Simulation summary

A (110) slab of Hf3Zr2N4 (hafnium zirconium nitride) (space group C2/m) (6.0 Å slab) was studied in HSE06 (remark: doubtful: it includes the strain energy of another functional's geometry), where its surface energy per unit area equals 2.64 J/m².

B replacing Si in HfO7Si2Sn (space group C2) (16.7% B doping) was studied in r2SCAN, where its a-axis length equals 6.898 Å, its lattice constant b equals 8.636 Å, its unit-cell edge length c equals 4.596 Å, its average bond length at the dopant site (4 nearest neighbors) equals 1.500 Å and its ΔV_atom/V_atom equals -3.535 %.

ordered Sc2Si1.5Ge0.5O7 (space group R-3m) was studied in PBEsol, where its cell volume per atom equals 9.4 Å³/atom.

Within HSE06, a (110) slab of Ag2Cr2SnS6 (silver chromium tin sulfide) (space group C2/m) (10.3 Å slab) is found to have a largest local magnetic moment (spin contribution) of 3.058 μB.